Calculated properties

* w-AlN, Hf$_\text{Al}$-Si$_\text{Al}$, charge -1, spin 1/2, about Cs symmetry, nucleus: Al with 4 N at 1.86 to 1.89 Å, 3.36 Å from the atom with the most spin, mean of 2 alike: r²SCAN on HSE06 geometries ²⁷Al quadrupolar coupling constant -2.01 MHz, Voronoi atomic spin population ρ 0.008 electrons
* α-Al$_{2}$O$_{3}$, vanadium on the Al site, charge +1, spin 1/2, about C1 symmetry, nucleus: Al with 6 O at 1.83 to 2.00 Å, 2.83 Å from the atom with the most spin: PBEsol on HSE06 geometries (remark: the sign means little, as η is near 1) ²⁷Al quadrupolar coupling constant -1.94 MHz